Calculated properties

Calculations on Mg4Pd5Au4 (P-1, #2) with DFT-PBEsol yield a density of states within about 0.4 eV of the Fermi level of 0.354 states/eV per atom.

With DFT-r2SCAN, we obtain for PtPdIn(010) (C2/m, #12) (8.2 Å film) a surface energy of 1.45 J/m2.